Computed values

r²SCAN+rVV10 predicts that neutral interstitial hydrogen in ordered Hf0.5Ti0.5Te2 (P-3m1, No. 164) (24-atom supercell, referenced to the pure elements) (remark: doubtful: it includes the strain energy of another functional's geometry) has a formation energy E_f of 0.66 eV. PBE+D3 gives zinc-blende Sn0.5Ge0.5 (remark: doubtful) a mean density of states in a window of roughly ±0.2 eV centred on EF of 0.038 states/eV per atom.